{"formula": "Ta on the Sc site at the Σ5 (310)[001] symmetric tilt grain boundary of L1_2 Al3Sc", "case": "solute coverage 1.89 atoms/nm²", "xc": "r2SCAN", "shortest Ta–Al interatomic distance [Å]": 2.78, "shortest Ta–Sc interatomic distance [Å]": 3.39, "solute-induced expansion normal to the boundary (relative to the clean boundary) [Å]": -0.05}